Calculated properties

a-SiO2 (4.1 OH/nm²), reaction [C5H9O2]* + Ru(EtCp)2 → EtCp* + [C5H9O2]Ru(EtCp) (Ru(EtCp)2 = bis(ethylcyclopentadienyl)ruthenium) at a full inhibitor layer of pivalic acid (bound by tBuCOOH + OH* → C5H9O2* + H2O; 2.8 per nm²), less one molecule per cell,, supercell area 1.45 nm², p_gas = 10 Pa by transition-state theory on optB88-vdW//r2SCAN+rVV10 (remark: not checked against measurements; from a constrained structure, not a true saddle; one patch of a glass that a learned potential made; the slab has a lower form; with estimated vibrations) → log10 of the rate constant from the adsorbed state in s⁻¹ at 250 °C -37.7